Within HSE06, MgAl₂GeN₄ (Pmn2₁, #31) is found to have a magnetic moment of 0.00 μB per atom. Ag2SiTe3 (Cc) was studied in r2SCAN+rVV10, where its volume equals 28.2 Å³ per atom. Within r²SCAN, the (111) face of CrB-type YGe is found to have a work function of 3.74 eV. Within Boltzmann equation in r2SCAN+U, Cs4KNiO4 (P21/c) (temperature: 300) is found to have a mean width of the phonons, as a share of their frequency, at 300 K by the Boltzmann equation in r2SCAN+U of 6.62 % and a share of the lattice thermal conductivity that is tunnelling between modes at 300 K by the Boltzmann equation in r2SCAN+U of 52.25 %. Within r²SCAN, RbWN2 (Fd-3m) is found to have a formation energy of -0.55 eV per atom. Within r²SCAN, IrTeSe (Pnma, #62) is found to have a density of 9.75 g/cm³, an energy above competing phases of 18 meV/atom and a cohesive energy of 4.34 eV/atom. Within r²SCAN, MnAg₄ (I4/m, #87) is found to have a shear modulus of 35 GPa and a Young's modulus of 95 GPa. Within r²SCAN, InNb3S6 (P-62m) is found to have a magnetic moment of 0.00 μB per atom. AlRe₃O₁₂ (R3m, #160) was studied in r2SCANh (remark: without LO-TO splitting), where its highest zone-center phonon equals 1064 cm⁻¹. Within r²SCAN, W₂B (I4/mcm, #140) is found to have a shear modulus of 168 GPa and a Young's modulus of 435 GPa. Within r2SCAN+rVV10, FeTlAlH6 (C2/m) is found to have a formation energy of 0.02 eV per atom. GaAlN₂ (Pmc2₁, #26) (temperature: 300, bands: hse06, carriers: holes, doping: 19) was studied in derived from HSE06 and from r2SCAN's bands fitted to HSE06's (with spin-orbit coupling), where its calculated band gap with spin-orbit coupling equals 4.37 eV. KCoO2 (R-3m) (temperature: 300, grain: 20) was studied in Boltzmann equation in r2SCAN+U, where its mean lattice thermal conductivity at 300 K by the Boltzmann equation in r2SCAN+U equals 32.80 W/(m K), its lattice thermal conductivity in its worst direction at 300 K by the Boltzmann equation in r2SCAN+U equals 16.01 W/(m K), its ratio of the best direction's lattice thermal conductivity to the worst's at 300 K by the Boltzmann equation in r2SCAN+U equals 2.57, its mean width of the phonons, as a share of their frequency, at 300 K by the Boltzmann equation in r2SCAN+U equals 0.60 %, its share of the lattice thermal conductivity that is tunnelling between modes at 300 K by the Boltzmann equation in r2SCAN+U equals 0.00 % and its mean lattice thermal conductivity in r2SCAN+U at 300 K in grains of 20 nm equals 13.0 W/(m K). Within r2SCAN+rVV10, the (100) face of HfSnS₃ (P2₁/c, #14) is found to have an ionization energy of 5.32 eV. Within r2SCAN+rVV10, TiGeO3 (R3m) is found to have a volume of 12.1 Å³ per atom. The (310) face of Sr₃Ta₂O₈ (I4₁/a, #88) was studied in r²SCAN, where its surface energy equals 0.89 J/m². Within HSE06+D3, GeSbS (Pnna, #52) is found to have a calculated band gap of 1.81 eV. Within r²SCAN, Ti₃BeB₄C (P-6m2, #187) is found to have a resistivity at 300 K of a square wire 8 nm wide in r2SCAN of 36.3 μΩ cm. Within r²SCAN, cotunnite-type ZrO₂ (Pnma, #62) is found to have a calculated Kane energy of the transition across the least direct gap of 0.00 eV. Within r²SCAN, Hf4Sb5Te3 (Pmm2) is found to have a magnetic moment of 0.00 μB per atom. Sr₂Pd (Pnma, #62) was studied in r²SCAN, where its volume equals 32.7 Å³ per atom. Within r²SCAN, SiC (Pbca, #61) is found to have an energy above competing phases of 91 meV/atom. Within PBE0, double perovskite Sr2AlTaO6 (Fm-3m) is found to have a magnetic moment of 0.00 μB per atom. Within HSE06, with r2SCAN's spin-orbit correction, In4SeS3 (P63/mmc) (wavelength: 405, thickness: 500, diameter: 20, bias: 1.2, gap: HSE06, bands: semilocal) is found to have a calculated band gap in the photodiode of 1.57 eV. Within r²SCAN, BaCeN₂ (P6₃/mmc, #194) is found to have a volume of 18.4 Å³ per atom. The (010) face of NaAu₂Tl (Cmcm, #63) was studied in r²SCAN, where its surface energy equals 0.25 J/m². Ba₃Ir₂O₉ (R-3c, #167) was studied in HSE06, where its calculated band gap equals 2.35 eV. Within B3LYP, Li₂Ti₃Pd₂AuInAl₂ (P3m1, #156) is found to have a largest atomic moment of 1.06 μB and a magnetisation of 0.00 T. The (114) face of La₃Ni₂B₂N₃ (I4/mmm, #139) (no spin) was studied in r²SCAN, where its work function equals 2.19 eV. Within r²SCAN, BeSiN₂ (P-4m2, #115) is found to have a mean linear thermal expansion at 300 K in the full quasi-harmonic approximation by r2SCAN of 3.1 10⁻⁶/K, a share of the positive part of the expansion at 300 K that modes with a negative Grüneisen parameter cancel, by r2SCAN of 0.00 %, a lowest thermal expansion in any direction at 300 K by r2SCAN of 2.7 10⁻⁶/K and a highest thermal expansion in any direction at 300 K by r2SCAN of 3.9 10⁻⁶/K. MgGa2GeN4 (Pmn21) (temperature: 300) was studied in Boltzmann equation in r2SCAN, where its mean lattice thermal conductivity at 300 K by the Boltzmann equation in r2SCAN equals 92.95 W/(m K), its lattice thermal conductivity in r2SCAN at 300 K in the worst direction equals 88.1 W/(m K), its ratio of the best direction's lattice thermal conductivity to the worst's at 300 K by the Boltzmann equation in r2SCAN equals 1.12, its mean width of the phonons, as a share of their frequency, at 300 K by the Boltzmann equation in r2SCAN equals 0.43 % and its share of the lattice thermal conductivity that is tunnelling between modes at 300 K by the Boltzmann equation in r2SCAN equals 0.18 %. Within r²SCAN, MgIr₂O₄ (Fd-3m, #227) (temperature: 300) is found to have a lattice thermal conductivity in its best direction at 300 K by the Boltzmann equation in r2SCAN of 34.74 W/(m K), a mean lattice thermal conductivity with one isotope of each element at 300 K by the Boltzmann equation in r2SCAN of 35.06 W/(m K), a share of the heat-carrying phonons' scattering that is by four-phonon collisions at 300 K by the Boltzmann equation in r2SCAN of 3.0 %, a free path beyond which half of the heat is carried at 300 K by the Boltzmann equation in r2SCAN of 130.3 nm, a lattice thermal conductivity along a at 300 K by the Boltzmann equation in r2SCAN of 34.74 W/(m K) and a lattice thermal conductivity along b at 300 K by the Boltzmann equation in r2SCAN of 34.74 W/(m K).